clean NiSi(010) (Pnma setting, b the shortest axis), surface Ni atom (bonded to 4 Si, and to N of the adsorbate; 0.1 Å above the adsorbate-free surface's top heavy atom) beside intact adsorbed N2O, surface coverage 0.89 nm⁻²
functional: RPBE ΔSCF on r²SCAN+rVV10 geometries
remark: its lab check passed, but had no case like this; the thin slab distorts; the surface is metastable, as it has a lower form; at best metastable, as a reacted form is lower; a bond of the surface opens
Ni 2p3/2 binding energy shift relative to the substrate peak: -0.75 eV